According to HSE06, a Mg dopant on a Ga site in langasite-type La₃Ga₅SnO₁₄ (Wyckoff position 3f (0.76, 0, 0.5)) (remark: By its imaginary polar vibration the perfect crystal would distort at 0 K, and these numbers are for the undistorted form) has a donor level (1+/0) above Ev of 0.95 eV, a donor level (1+/0) below Ec of 4.22 eV, an acceptor level (0/1-) above Ev of 1.02 eV and an acceptor level (0/1-) below Ec of 4.16 eV.
According to r2SCAN with HSE06 band edges, a Ge dopant on a P site in rhombohedral B₆P (No. 166) has a number of unpaired electrons (q = 0) of 1 and a number of unpaired electrons (q = -1) of 0.00.
According to r2SCAN with HSE06 band edges, a Cl dopant on an O site in scheelite-type CaSeO₄ has a donor level (1+/0) above Ev of 3.03 eV, a donor level (1+/0) below Ec of 2.75 eV, an acceptor level (0/1-) above Ev of 3.35 eV and an acceptor level (0/1-) below Ec of 2.43 eV.
At the r2SCAN with HSE06 band edges level, a missing Si atom in hexagonal Al₄SiC₄ (in the growth regime where the defect forms most readily) shows an energy of formation for net charge +2 with the electron chemical potential at the VBM of 3.24 eV, an energy of formation for net charge +1 with the electron chemical potential at the VBM of 4.33 eV, an energy of formation for net charge -1 with the electron chemical potential at the VBM of 7.31 eV, an energy of formation for net charge -3 with the electron chemical potential at the VBM of 9.54 eV and an energy of formation for net charge -4 with the electron chemical potential at the VBM of 11.27 eV.
At the HSE06 level, the monoclinic ordered Sb₂Se₁.₅S₁.₅ (001) surface (No. 11) (terminated by Se over Sb and Se, from the bulk band edges) shows a CBM depth below vacuum of 4.04 eV.
At the HSE06 on a learned potential's paths level, S vacancy (v_S) diffusion in ottemannite Sn₂S₃ (ion charge: -2, path: the easiest) shows an Em of 0.77 eV.
According to r2SCAN+rVV10, the tetragonal AgMg₂AlSe₄ (001) surface (No. 121) (terminated by half a plane of Mg over 2 Se) has an E_surf of 0.75 J m-2.
According to r2SCAN, the D023 TiAl₃ (114) surface (terminated by TiAl₃ over TiAl₃) has an E_surf of 1.46 J m-2.